{"compound": "clean (0001) facet of Co", "system": "WF6 adsorbed, surface cell area 0.84 nm²", "method": "r²SCAN+rVV10", "E_ads of the molecule (negative = bound) [eV]": -0.83}
{"compound": "isolated neutral Ge–Se diatomic system", "system": "lowest electronic state found, relative to the separated-atom limit", "method": "scalar-relativistic PBE0", "remark": "not checked against measurements", "interaction energy at a separation of 0.25 Å [eV]": 11005.3, "interaction energy at a separation of 0.3 Å [eV]": 7170.6, "interaction energy at a separation of 0.35 Å [eV]": 4751.7, "interaction energy at a separation of 0.4 Å [eV]": 3303.3, "interaction energy at a separation of 0.45 Å [eV]": 2370.8, "interaction energy at a separation of 0.5 Å [eV]": 1723.1}
{"compound": "sublimation Al2(NHtBu)2(NMe2)4(s) → Al2(NHtBu)2(NMe2)4(g)", "system": "molecular solid crystallizing in P21/c, primitive cell containing 2 formula units", "method": "rev-vdW-DF2", "remark": "this method missed its lab check on differences between like compounds; this functional's sublimation energies depend on the pseudopotentials", "ΔE_sub (static, no vibrations) [kJ/mol]": 135.4, "ΔH_sub(298 K) estimated as ΔE_static − 2RT [kJ/mol]": 130.5, "negative of the intermolecular contribution to the lattice energy (−U_inter) [kJ/mol]": 136.8, "molecular relaxation energy (gas-phase minimum minus isolated molecule at its crystal geometry) [kJ/mol]": -1.4}
{"compound": "Al substituting for Hf paired with an O vacancy at the 180° domain wall on (010) in polar orthorhombic (Pca2₁) HfO2", "system": "X2^- mode changes sign across the DW, polar layers unshifted (locally Pbca), q = +1, pair at (0, 0, 0) and (-0.25, -0.25, 0.25) in the nonpolar reference cell, O_3c site, 1 pair/53 Å² of DW", "method": "LDA on r²SCAN+rVV10 geometries", "remark": "not checked against measurements; uncorrected for its images' field, which can attract the wall", "energy difference between the two domains (absolute value) [eV]": 0.001}
{"compound": "electron-attachment-induced cleavage of vapor-phase OsBr2 into neutral OsBr and the atomic bromine anion", "method": "CCSD(T)//ωB97X-D3(BJ)", "remark": "not checked against measurements; includes a large, rough spin-orbit shift", "thermochemical onset at 0 K [eV]": 0.30}
{"compound": "AlEt3 adsorbed on amorphous SiO2 with 4.1 Si-CH3 per nm²", "system": "coverage 0.69 per nm², intact", "method": "HSE06-D3//r²SCAN+rVV10", "remark": "not checked against measurements; one small patch, and a learned potential made the glass; counts from the monomer, though the vapour can be largely dimers; at best metastable, as a reacted form is lower in r2SCAN+rVV10", "adsorbate binding energy Eb (more negative = stronger binding) [eV]": -1.06}
{"compound": "(100)-oriented Si0.5Ge0.5 in the 2×1 dimer reconstruction with one chemisorbed Cl at every dimer atom", "system": "surface Ge atom (bonded to Cl and 3 Si; 2.1 Å below the surface's top heavy atom)", "method": "r²SCAN on r²SCAN+rVV10 geometries", "remark": "one random arrangement of the alloy", "Q_Bader of Ge (ground state) [e]": 0.24, "Bader charge on Ge in the core-hole state, including the charge of the hole [e]": -0.31}
{"compound": "β-Si3N4(0001) (NH2: 6.0 nm⁻², NH: 6.0 nm⁻²)", "system": "band of the antisymmetric C-H stretch of CH3 bonded to N (2 modes per cell) at the reacting site after the step N-H* + SiMe2(NMe2)2 → N-SiMe2(NMe2)* + HNMe2, 1.5 nm² surface cell", "method": "GGA-PBEsol", "remark": "such values missed their lab check in r2SCAN+rVV10; the product may have lower forms", "mean harmonic wavenumber weighted by IR intensity [cm^-1]": 3022}
{"compound": "Mo(110), with half a layer of O in threefold hollows (2×1)", "system": "intact adsorbed hexafluoroacetylacetone (enol), coverage 0.89 per nm²", "method": "r²SCAN on r²SCAN+rVV10 geometries", "remark": "at best metastable, as a reacted form is lower", "Φ (with adsorbate) [eV]": 5.06}
{"compound": "gas-phase ion-pair formation e⁻ + Si(NMe2)(OMe)3 → Si(NMe2)(OMe)2⁺ + OCH3⁻ + e⁻", "method": "B2GP-PLYP-D3(BJ)//ωB97X-D3(BJ)", "remark": "not checked against measurements", "thermochemical onset at 0 K [eV]": 9.27}
{"compound": "amorphous In-Ga-Zn-O (In:Ga:Zn = 5:1:6)", "system": "O atom (bonded to 2 In and 2 Zn at 1.91 to 2.30 Å), quenched structure 2, no defects", "method": "HSE06 on r²SCAN geometries", "remark": "such values missed their lab check; a learned potential made the glass", "¹⁷O quadrupole coupling C_Q (eQV_zz/h) [MHz]": 3.33}
{"compound": "amorphous Al2O3/amorphous SiO2 heterostructure", "system": "O vacancy (charge 0; 1.7 Å into the amorphous SiO2 from the interface; nearest its centre are Si at 1.4 Å, Si at 1.4 Å and O at 2.2 Å) in a stack", "method": "PBEsol on HSE06 geometries", "remark": "atoms' shifts narrowly missed their lab check; one small model of the interface", "defect-induced ΔEB(O 1s) (initial state, one atom 2.8 Å from the defect center, lower of 2 distinct values there) [eV]": -0.11, "initial-state ΔBE(O 1s) due to the defect (single atom, higher ΔBE of 2 site types 2.8 Å from defect center) [eV]": 0.21, "defect-induced initial-state O 1s core-level shift for one atom 3.0 Å from the defect center [eV]": 0.17, "mean initial-state Si 2p core-electron binding energy shift (ΔCEBE) induced by the defect on 2 atoms lying 3.4 Å from its centre [eV]": 0.12, "defect-induced initial-state O 1s core-level shift for one atom 3.4 Å from the defect center [eV]": 0.09, "defect-induced initial-state Si 2p core-level shift for one atom 3.7 Å from the defect center [eV]": 0.10}
{"compound": "gas-phase dissociation Zn(SMe)⁺ → Zn⁺ + SMe", "method": "ωB97M-V//ωB97X-D3(BJ)", "remark": "not checked against measurements", "0 K dissociation energy [eV]": 2.57}
{"compound": "loss of one H atom from adsorbed HN(CH3)2 to the surface, forming N(CH3)2* and H*, on Si-terminated MoSi2(112) in the tetragonal phase", "method": "r²SCAN+rVV10//rev-vdW-DF2", "remark": "the same calculation in rev-vdW-DF2 missed its lab check", "reaction barrier measured from the adsorbed reactant [eV]": 1.09, "transition-state energy relative to the gas-phase reactant [eV]": -0.48}
{"compound": "gas-phase cleavage of the parent ion TiF2Cl2⁺ into the fragment ion TiF2Cl⁺ and atomic Cl", "method": "ωB97M-V//ωB97X-D3(BJ)", "remark": "not checked against measurements", "0 K dissociation energy [eV]": 1.57}
{"compound": "wurtzite AlN containing 20.8 at.% boron relative to total cations", "system": "zero pressure, one Al38B10N48 SQS", "method": "r²SCAN+rVV10", "remark": "not checked against measurements", "unit-cell edge length a [angstrom]": 2.996, "lattice constant c [angstrom]": 4.812}
{"compound": "clean GaN(11-20)", "system": "reaction AlCl3(g) → AlCl2* + Cl* (dissociative adsorption; AlCl2 goes to the N atom and Cl to the Ga atom) at two bonded surface atoms (bare Ga and bare N), 1.14 nm² cell", "method": "r²SCAN+rVV10", "remark": "charges from the smooth valence density", "total Bader charge of the atoms that came from the gas (at the transition state) [e]": 0.23, "total Bader charge of the atoms that came from the gas (with the products adsorbed) [e]": 0.30}
{"compound": "zinc-blende gallium arsenide", "system": "P-on-Ga substitution, spin-polarized, total moment 1 μB at charge state +1 and 0 μB at charge state 0, not the lowest-energy structure but a metastable one at charge state 0", "method": "r²SCAN", "remark": "the same atoms are lower as another defect; this method missed its lab check", "E(0/+) - E_VBM [eV]": 0.73, "E_CBM - E(0/+) [eV]": 0.22}
{"compound": "gallium zinc oxide (amorphous, 1 Ga per 1 Zn)", "system": "O atom (bonded to 3 Zn; 2.97 Å from the defect) at an O vacancy holding two H (charge +2; as one H on metal and a hydroxyl; the missing O was bonded to 2 Ga and 1 Zn; nearest metals Ga at 1.7 Å, Ga at 2.1 Å, Zn at 2.2 Å, Zn at 3.3 Å and Zn at 3.5 Å)", "method": "r²SCAN", "remark": "such values missed their lab check; a learned potential made the glass", "¹⁷O quadrupole coupling C_Q (eQV_zz/h) [MHz]": 4.80, "EFG asymmetry parameter η": 0.25}
{"compound": "Si(100) 2×1 with both atoms of every dimer bearing one Cl", "system": "etch step Cl2(g) → Cl (near the surface, with no covalent bond to it) + Cl (on a further Si), with none of the surface's bonds parted (the first reaction of Cl2 near the Si-Ge back bond of (*Ge)SiCl3; once the site has reacted with 2 Cl2; Ge in place of three of the site's Si neighbours), 1.18 nm² supercell", "method": "transition-state theory on rev-vdW-DF2//r²SCAN+rVV10", "remark": "r2SCAN+rVV10 missed its lab check on barriers; a higher saddle may lie on the way; another bond may react more easily; includes the strain of a crowded layer", "log10 of the rate per vacant site in s⁻¹ for barrier crossing from the gas phase, 1 Torr and 25 °C": -14.5, "log10 of the rate per vacant site in s⁻¹ for barrier crossing from the gas phase, 1 Torr and 250 °C": -7.2, "log10 of the rate per vacant site in s⁻¹ for barrier crossing from the gas phase, 1 Torr and 600 °C": -3.2, "log10 of the first-order rate constant in s⁻¹ for reaction of the adsorbed reactant at 25 °C": -7.8, "log10 of the first-order rate constant in s⁻¹ for reaction of the adsorbed reactant at 250 °C": 0.5}
{"compound": "the reaction MoI2* + H* → MoI* + HI* on Mo/N-terminated β-Mo2N(001)", "method": "harmonic transition-state theory on r²SCAN+rVV10//rev-vdW-DF2", "remark": "the same calculation in rev-vdW-DF2 missed its lab check on barriers; the program warned about an electronic state; probably too high; only an estimate, as no saddle converged", "log10 of the site-normalized forward rate constant in s⁻¹ at unit coverages, 200 °C": -12.6, "log10 of the site-normalized forward rate constant in s⁻¹ at unit coverages, 300 °C": -7.9, "log10 of the site-normalized forward rate constant in s⁻¹ at unit coverages, 400 °C": -4.6}
{"compound": "amorphous InGaZnO4", "system": "O atom (bonded to 1 In, 1 Ga and 1 Zn at 1.88 to 2.13 Å), defect-free, quenched sample 8", "method": "r²SCAN with semicore states", "remark": "such values missed their lab check; a learned potential made the glass", "¹⁷O quadrupole coupling C_Q (eQV_zz/h) [MHz]": 3.35}
{"compound": "bare TiN(100)", "system": "reaction RuO4 → RuO4* (between the inhibitors) at a full inhibitor layer of acetylacetone (enol) (bound by Hacac → C5H7O2* + ½ H2; 3.4 per nm²), 1.78 nm² cell, gas at 10 Pa", "method": "transition-state theory on optB88-vdW//r²SCAN+rVV10", "remark": "not checked against measurements; each molecule is taken to wait as the bound ion; from a constrained structure, not a true saddle; the top may be a constrained point on the way into the layer; with estimated vibrations", "base-10 logarithm of the reactive sticking coefficient, 250 °C": -0.2}
{"compound": "the gas-phase reaction Si(CH3)3(N(CH3)2) → Si(CH2)(CH3)(N(CH3)2) + CH4", "method": "r²SCAN+rVV10//PBE0-D3(BJ)", "remark": "not checked against measurements", "heat of reaction, ΔH, at 298 K [kJ/mol]": 198.9}
{"compound": "BaMg4Si3", "space_group": "P4/mmm, no. 123", "system": "DFT-r2SCAN optimised crystal structure", "method": "PBEsol + Boltzmann transport with a constant mean free path", "remark": "not checked against measurements", "relative resistivity change in a transverse magnetic field (orbital effect, averaged over three axes, B times mean free path of 100 T nm) [%]": 3.2, "relative resistivity change in a transverse magnetic field (orbital effect, averaged over three axes, B times mean free path of 1000 T nm) [%]": 110, "longitudinal orbital MR ratio [ρ(B) − ρ(0)]/ρ(0) at Bℓ = 100 T nm, three-axis mean [%]": 1.0, "longitudinal orbital MR ratio [ρ(B) − ρ(0)]/ρ(0) at Bℓ = 1000 T nm, three-axis mean [%]": 10}
{"compound": "amorphous Si28B6P4O75 (BPSG, 3 B : 2 P : 14 Si)", "system": "reaction Si-O + NH3 → Si-NH2 + H-O of one molecule with one Si-O bond, min. found across such bonds", "method": "PBE0-D3(BJ) on r²SCAN+rVV10 geometries", "remark": "barely checked against measurements; the glass is a bond-switching model; probably about 0.2 eV too low, to judge by coupled cluster on molecules", "barrier height ΔE‡ relative to the infinitely separated molecule and glass [eV]": 0.10}
{"compound": "Ni(CO)3(OH2) → Ni(CO)2(OH2) + CO (gas phase)", "method": "B2GP-PLYP-D3(BJ)//ωB97X-D3(BJ)", "remark": "not checked against measurements", "bond strength (BDE, 0 K) [eV]": 1.36}
{"compound": "the reaction CH3C(C)CHC(CH3)CHO* + O* → CH3C(C)CC(CH3)CHO* + OH* on Ru(10-11)", "method": "rev-vdW-DF2", "remark": "this method missed its lab check", "transition-state energy relative to the separately adsorbed reactants [eV]": 1.88}
{"compound": "a 4-atom Cu cluster on bare AlN(10-10)", "system": "lowest flat-lying form", "method": "r²SCAN+rVV10", "remark": "the flat form isn't level", "smallest Cu-Cu separation within the cluster [angstrom]": 2.26, "d_min(N_surf) [angstrom]": 1.92, "Σq_Bader over the cluster atoms [e]": -0.34, "net spin magnetisation of the cluster by Hirshfeld partitioning [Bohr magnetons]": 0.0, "adhesion energy relative to the free cluster frozen in its supported geometry (positive = bound) [eV]": 6.30}
{"compound": "wurtzite AlN containing 41.7 at.% scandium relative to total cations", "system": "(0001) epitaxial film, biaxial strain of -1%, alloy modelled by one Al28Sc20N48 SQS, spatially uniform P reversal passing through hexagonal BN-like layers", "method": "r²SCAN+rVV10", "c-axis spontaneous polarization, half the polarization change on switching [μC cm⁻²]": 110.2, "average displacement of the anions with respect to the cations [angstrom]": 1.075, "effective charge of an anion over its travel [e]": -3.01}
{"compound": "one Mo atom on a free-standing 1H-TaS2 monolayer with a top-bottom S vacancy pair at the closest possible separation", "method": "RPBE on rev-vdW-DF2 geometries", "remark": "not checked against measurements", "through-plane migration barrier across the sheet from the landing site [eV]": 2.51}
{"compound": "the aqueous cleavage of the Si-N bond of Si(NH2)3-NH2 (a cluster model of silicon nitride) by water (helped by H2SO4)", "system": "3 further explicit waters, etchant at 1 mol/L, its parts already together, associative path", "method": "r²SCAN-D4/SMD//B3LYP-D4", "remark": "this method missed its lab check", "G(TS4) − G(separated reactants) for Si-N cleavage at 25 °C [kJ/mol]": -82.3, "free energy of the product complex with respect to the isolated reactants at 25 °C [kJ/mol]": -186.8}